Simulation summary

TiNi2ZnAl4 (space group I4/mmm, no. 139), Ta_Ti center, 1/4 substitution by r2SCAN → energy of substitution 0.29 eV
Sc4Pt2NiZn (space group R-3m, no. 166), Ta_Sc center (14-fold site), 1/16 substitution by PET-OMAD-S (machine-learned potential) → energy of substitution 1.39 eV
Cr3AgO8 (space group P-1, no. 2), Mn_Cr center (6-fold site), 1/9 substitution by r2SCAN → energy of substitution 1.00 eV
InAlO2 (space group R-3m), Si substituting for Al, 1 in 7 by revTPSS (remark: doubtful: it includes the strain energy of another functional's geometry) → energy of substitution 1.16 eV